DFT results

A (010)-oriented surface of NdHf<sub>3</sub>S<sub>6</sub> (neodymium hafnium sulfide) [No. 63] was studied in r²SCAN+rVV10, where its γ<sub>surf</sub> equals 0.8 J m⁻².

Ge<sub>3</sub>I<sub>2</sub>Se<sub>2</sub>(0001) [No. 166] was studied in r²SCAN+rVV10, where its γ<sub>surf</sub> equals 0.1 J m⁻².

Within DFT-HSE06, AlB<sub>2</sub>O<sub>6</sub>Sc [No. 148] (temperature: 300, grain: 20) is found to have a κ<sub>L</sub>,c (300 K, BTE, HSE06) of 18.97 W/mK.

Within DFT-r2SCAN, Hf3CuBe2Ge3 [P-62m] is found to have a shear modulus μ of 103 GPa and a modulus of elasticity in tension of 249 GPa.

Within DFT-r2SCAN, alpha-strontium cyanamide(100) is found to have a γ<sub>surf</sub> of 0.4 J m⁻².

Within DFT-r2SCAN, Mg<sub>6</sub>In<sub>2</sub>N (magnesium indium nitride) [No. 123] is found to have a phonon-limited resistivity at 300 K along the most conductive direction (r2SCAN, with any spin-orbit correction) of 11.61 micro-ohm cm.

Li15Mg9Pd11AgSn12 [P3m1] was studied in r²SCAN+rVV10, where its photon-energy span of the optically clear window above the lowest-lying plasmon mode equals 0.15 eV, its spectral width of the hyperbolic region equals 0.00 eV, its chroma C* equals 61, its CIELAB lightness equals 56, its a* equals 60 and its color coordinate b* equals -12.

Hg<sub>2</sub>Zn<sub>5</sub>Se<sub>5</sub> (mercury zinc selenide) [No. 6] (gap: HSE06) was studied in Meep, on r²SCAN+rVV10, where its mask's best-focus shift between two pitches equals 6.4 nm and its photomask dense-line image contrast equals 94.9 %.

Within DFT-r2SCAN, orthorhombic SnTi<sub>3</sub> is found to have a shear modulus μ of 53 GPa and a modulus of elasticity in tension of 137 GPa.

nitrosonium tetrafluoroborate [No. 62] was studied in r²SCAN+rVV10, where its cell volume per atom equals 12 Å³/atom.

Within DFT-r2SCAN, Co<sub>3</sub>Te<sub>4</sub> (cobalt telluride) [No. 227] is found to have an enthalpy of formation of -0.1 eV/atom.

Gd3Ga5O12 [Ia-3d] was studied in HSE06, on the structure from r²SCAN, of the electrons alone, at long wavelengths, where its birefringence at the HSE06 level equals 0.000 and its refractive index n (HSE06) equals 1.935. Experiment gives it a refractive index of 1.94 (single crystal, at 1150 nm).